rev-vdW-DF2 predicts that diffusion of the Co self-interstitial along the coincidence interface of B20 CoSi(001) with two sheets of graphene (matched at 4:15 surface cells, rotated by 15°, graphene strained by 0.8% and -3%) (remark: the same calculation in r2SCAN missed its lab check; an idealized interface; not relaxed in its magnetic state; the interface was relaxed in a higher electronic state) has an energy change on moving the defect from bulk CoSi to the boundary (negative if energetically favourable) of -3.89 eV.

r2SCAN-D4//ωB97X-D3(BJ) gives fragmentation of a free Zr(OH) molecule into Zr⁺ + OH⁻ by inelastic electron scattering (remark: not checked against measurements; an atom's spin-orbit lowering may be too small) a thermodynamic threshold energy at 0 K of 9.93 eV.